PBEsol+DMFT predicts that Co5Ge in Cmmm has a largest persistent d-electron local moment in the paramagnet of 0.567 μB, a largest equal-time local magnetic moment of any d shell of 1.538 μB and a mass enhancement m*/m of 1.905.
PBEsol+DMFT gives NbB12 in Fm-3m a largest persistent d-electron local moment in the paramagnet of 0.096 μB, a largest equal-time local magnetic moment of any d shell of 1.652 μB and a mass enhancement m*/m of 1.060.
PBEsol+DMFT predicts that Tl4Fe5Mn in P4/mmm has a largest persistent d-electron local moment in the paramagnet of 2.743 μB and a largest equal-time local magnetic moment of any d shell of 3.127 μB.
PBEsol+DMFT predicts that NiSbO4 in I41md (on the lattice of NiPO4) has a largest persistent d-electron local moment in the paramagnet of 0.685 μB, a largest equal-time local magnetic moment of any d shell of 1.327 μB and a mass enhancement m*/m of 2.782.